Computed values

non-crystalline InGaZnO<sub>4</sub> with 6.9 surface OH per nm², reaction O-SnMe3* + H2O → O-SnMe2(OH)* + CH4 (co-reactant's ligand exchange; following O-H* + SnMe4 → O-SnMe3* + CH4; the grafted Sn is bonded to one O of the surface), surface supercell of 1.16 nm² by r²SCAN+rVV10 (remark: one patch of a glass that a learned potential made) → Bader atomic charge Q(Sn) of the reacting atom in the transition-state structure 1.95 e, Bader atomic charge Q(C) of the reacting atom in the transition-state structure -0.45 e, Bader atomic charge Q(O) of the reacting atom in the transition-state structure -1.27 e, Bader atomic charge Q(H) of the reacting atom in the transition-state structure 0.49 e
exposed (100) plane of delta-phase ZnCl<sub>2</sub>, ligand transfer Cl* + Al(CH3)3 → CH3* + AlCl(CH3)2, which hands CH3 to a top Zn atom (originally bonded to 4 Cl), cell area 1.82 nm² by transition-state theory on r²SCAN+rVV10 (remark: this method missed its lab check on barriers; the products lie above the transition state) → log10 of the rate in s⁻¹ at which a free site reacts over the barrier with the gas at 1 Torr, 150 °C -0.8, log10 of the rate in s⁻¹ at which a free site reacts over the barrier with the gas at 1 Torr, 250 °C -0.8, log10 of the rate in s⁻¹ at which a free site reacts over the barrier with the gas at 1 Torr, 350 °C -0.7, log10 of the rate constant (s⁻¹) from the adsorbed state at 150 °C 6.2, log10 of the rate constant (s⁻¹) from the adsorbed state at 250 °C 7.1, log10 of the rate constant (s⁻¹) from the adsorbed state at 350 °C 7.8
fcc Ni, Mn<sub>Ni</sub> center by RPBE (remark: this method missed its lab check) → trace of the relaxation volume tensor 2.2 Å3, formation energy sensitivity to equibiaxial tensile strain in the (111) plane, ∂E<sub>form</sub>/∂ε -34 meV/%, dE_f/dε (uniaxial stress ∥ [100], tensile ε > 0) -7 meV/%
gallium zinc oxide (amorphous, 1 Ga per 2 Zn), O atom (bonded to 1 Ga and 2 Zn at 1.86 to 2.00 Å), quenched structure 2, no defects by HSE06 on r²SCAN geometries (remark: such values missed their lab check; a learned potential made the glass; the sign means little, as η is near 1) → ¹⁷O QCC (C_Q) 4.75 MHz
clean (0001) surface of ruthenium, reaction RuO4 → RuO3* + O* at a full inhibitor layer of butanethiol (bound by BuSH → C4H9S* + ½ H2; 5.7 per nm²), 1.57 nm² slab cell, gas phase at 10 Pa by transition-state theory on r²SCAN+rVV10 (remark: not checked against measurements; each molecule is taken to wait as the bound ion; from a constrained structure, not a true saddle; the adsorbed precursor is ionized, so this holds only at about one per cell; the inhibitors move aside, over an unknown barrier; the rate leaves out the wait in a deeper state, so may be far too fast; the top may be a constrained point on the way into the layer; with estimated vibrations) → lg(r<sub>net</sub> / s⁻¹) per site, competing pathways excluded, T = 150 °C -5.0, lg(r<sub>net</sub> / s⁻¹) per site, competing pathways excluded, T = 250 °C -2.3, lg(r<sub>net</sub> / s⁻¹) per site, competing pathways excluded, T = 350 °C -1.7
gas-phase dissociation ZnEt2(AsH3)⁺ → ZnEt(AsH3)⁺ + C2H5 by ωB97M-V//ωB97X-D3(BJ) (remark: not checked against measurements) → E<sub>diss</sub> at 0 K 0.66 eV
polar orthorhombic ZrO<sub>2</sub> doped with 3.12% Ca (cation-site basis) with both compensating (1.56%) and uncompensated (1.56%) vacancies on the O sites, zero external stress, random alloy modelled by one Zr<sub>31</sub>CaO<sub>62</sub> SQS by r²SCAN+rVV10 → mass density ρ 5.895 g cm⁻³, effective polar-mode frequency 301 cm⁻¹
Al<sub>3</sub>Zr (I4/mmm), randomly placed Al atoms on Zr sites, D0_23 structure, 12.0 defects per 100 lattice sites, i.e. 48% of the Zr sublattice by r²SCAN on PBEsol geometries → approx. Zr share of PDOS(E<sub>F</sub>) 50 %, approx. Al share of PDOS(E<sub>F</sub>) 50 %
amorphous Si<sub>3</sub>N<sub>4</sub> with 4.3 NH<sub>2</sub> and 4.3 NH per 100 Å² of surface, reaction N-H* + HfI4 → N-HfI3* + HI at a full inhibitor layer of butanal (bound by butanal → C4H8O*; 0.9 per nm²), 1.16 nm² slab cell, gas phase at 10 Pa by transition-state theory on optB88-vdW//r²SCAN+rVV10 (remark: not checked against measurements; its edge-sharing tetrahedra may be unusually reactive; one patch of a glass that a learned potential made; the slab has a lower form; with estimated vibrations) → Arrhenius parameter E<sub>a</sub> for the rate constant from the adsorbed state at 250 °C 0.49 eV, log10 of the first-order rate constant for reaction of the adsorbed species, in s⁻¹, at 250 °C 8.4, log10 of the probability of reaction per gas-surface collision at 250 °C 0.0
CuAl<sub>2</sub> (I4/mcm), Sb<sub>Cu</sub> center by r²SCAN → ΔV<sub>rel</sub>, 192-site supercell 22.9 Å3, nearest defect atom–Cu distance 2.49 Å
alpha-Ti (P63/mmc), Al migration by the vacancy mechanism, path: the lowest for long-range travel within one plane, on Ti's site, paired with a vacancy of Ti by RPBE (remark: a rival form or path lies close; the same calculation in PBEsol missed its lab check) → lowest principal value of the elastic dipole difference, saddle point minus orientation-averaged ground state (positive = expansive) -4.2 eV, second-largest eigenvalue of the migration dipole tensor P<sub>sad</sub> − ⟨P<sub>gs</sub>⟩, ground state averaged over its orientations, positive sign for dilation -0.8 eV, ΔP<sub>max</sub>, largest principal elastic dipole of the transition state after subtracting the orientation-averaged ground-state dipole (positive for dilatation of the crystal) 8.3 eV
*Ta(CH<sub>3</sub>)Cl → *TaCl + *CH<sub>3</sub> on the Si-terminated (10-12) facet of TaSi<sub>2</sub> by RPBE//rev-vdW-DF2 (remark: this method puts whole depositions too far uphill) → Δ<sub>r</sub>E for separately adsorbed species -0.51 eV
CH<sub>3</sub>CN adsorbed on the Si-terminated CoSi<sub>2</sub>(111) surface by rev-vdW-DF2 (remark: this method missed its lab check on binding energies) → harmonic free energy of adsorption at 10 Pa and 200 °C 0.05 eV, harmonic free energy of adsorption at 10 Pa and 300 °C 0.31 eV, harmonic free energy of adsorption at 10 Pa and 400 °C 0.57 eV
tetragonal P42/nmc Hf<sub>0.5</sub>Zr<sub>0.5</sub>O<sub>2</sub> with Y substituting 6.25% of the cation sites and charge-compensating vacancies on 1.56% of the O sites, in-plane cell vectors of the polar phase's (111) plane scaled by +1% biaxial strain, own orientation of lowest energy, one special quasi-random Hf<sub>15</sub>Zr<sub>15</sub>Y<sub>2</sub>O<sub>63</sub> cell by HSE06 on r²SCAN+rVV10 geometries (remark: not checked against measurements; the tetragonal cell is distorted, and is tetragonal only on average) → calculated band gap (counting any defect levels) 5.68 eV
bare α-Al2O3(0001), N atom (in C6H16NSi; bonded to 2 C and Si, and to Al of the surface) of reacted SiH3(NiPr2) (split into C6H16NSi (on Al and O) and H (on Al)), coverage 0.73 per nm² by HSE06 ΔSCF on r²SCAN+rVV10 geometries (remark: not checked against measurements; other products may be lower) → ΔBE(N 1s) vs. N bonded to 2 C and Si in SiH<sub>3</sub>(NiPr<sub>2</sub>)(g) 1.00 eV
gas-phase reaction GaMe2F → GaMeF + Me by ωB97M-V//PBE0-D3(BJ) (remark: not checked against measurements) → bond dissociation energy at 298 K (as an enthalpy) 314.6 kJ mol⁻¹, Δ<sub>r</sub>G (298 K, 1 bar) 269 kJ mol⁻¹, Δ<sub>r</sub>G (500 K, 1 bar) 236 kJ mol⁻¹, Δ<sub>r</sub>G (700 K, 1 bar) 204 kJ mol⁻¹
interstitial Al in amorphous Si<sub>4</sub>O<sub>5</sub>N<sub>2</sub>, total charge +1, sample mean over the set of cells by RPA on r²SCAN's orbitals (remark: not checked against measurements; a learned potential made the glass; a lower path may be missing; from 1 of 2 cells) → change from r2SCAN in the barrier to migrate 10 Å from the lowest site 0.03 eV
Ta (Im-3m), diffusion of interstitial fluorine, P_F<sub>2</sub> = 1 bar, hypothetical dilute solution with compound formation suppressed by RPBE + harmonic transition-state theory on rescaled r²SCAN geometries and vibrations (remark: not checked against measurements; beyond the dilute limit, so only a formal value) → base-10 logarithm of the permeability in atoms per meter per second at 100 °C 25.7, base-10 logarithm of the permeability in atoms per meter per second at 400 °C 22.3, base-10 logarithm of the permeability in atoms per meter per second at 800 °C 20.7
AlN (P6<sub>3</sub>mc), recoiling Al atom, hexagonal wurtzite lattice, struck atom bound to 4 nitrogen atoms, cell of 192 atoms at 0 K, a single 42.8 eV recoil in the [0.91 -0.22 -0.69 -1] direction, 48° from heading straight for a bonded atom, initial line of flight missing the nitrogen atom 4.3 Å ahead by 0.9 Å by HSE06 on r²SCAN geometries (remark: not checked against measurements) → trajectory maximum of E<sub>pot</sub> − E<sub>pot</sub>(perfect crystal) 32.38 eV
gaseous MoCp2(NH2)2, name: diamidobis(cyclopentadienyl)molybdenum by ωB97M-V without VV10//ωB97X-D3(BJ) (remark: not checked against measurements) → mean static electronic polarisability 23.8 Å3
I⁺ fragment ion production via e⁻ + SiH<sub>2</sub>FI → SiH<sub>2</sub>F + I⁺ + 2e⁻ in the gas phase by PBE0-D3(BJ)//ωB97X-D3(BJ) (remark: not checked against measurements) → reaction threshold energy from thermochemistry at 0 K 13.62 eV
vacuum-separated Hf<sub>0.5</sub>Zr<sub>0.5</sub>O<sub>2</sub> (100) slab containing 6 cation layers and constructed from the monoclinic structure (space group P21/c), Hf planes alternating with Zr planes, HCl coverage: 2 per 27 Å² cell on each face by r²SCAN+rVV10 (remark: not checked against measurements) → percentage change from bulk in the separation of cation layers 1 and 2 (labelled from the surface inwards, mean of upper and lower faces) -0.5 %, percentage change from bulk in the separation of cation layers 2 and 3 (labelled from the surface inwards, mean of upper and lower faces) -0.1 %, percentage change from bulk in the separation of cation layers 3 and 4 (labelled from the surface inwards, mean of upper and lower faces) 0.0 %
first intermediate of Si-N bond cleavage by H<sub>2</sub>F<sub>3</sub>⁻ in the silicon nitride cluster model Si(NH<sub>2</sub>)<sub>3</sub>-NHSiH<sub>3</sub> in aqueous solution, 3 further explicit waters, etchant at 1 mol/L, associative path; at this point: adduct by ωB97M-V/SMD//B3LYP-D4 → Wiberg bond order (WBO) of the silicon–nitrogen bond to the leaving group 0.75, IAO net charge q(Si) of the central atom 1.76 e, IAO atomic charge on the departing N atom -1.19 e, Wiberg bond index (WBI) for the new Si-F bond 0.46
a bilayer of α-In2Se3 (fourfold side down) on α-In2Se3 (fourfold side up) sliding from AcBbA BcCaB to AcBbA CaAbC stacking, under a vertical pressure of 0.5 GPa, sites lettered from the bottom, anions in capitals by r²SCAN+rVV10 (remark: not checked against measurements) → magnitude of the electrostatic potential step across a lone α-In2Se3 layer on this lattice 1.364 V, monolayer (1L) 2D stiffness C11 75.8 N/m, monolayer (1L) 2D stiffness C12 30.2 N/m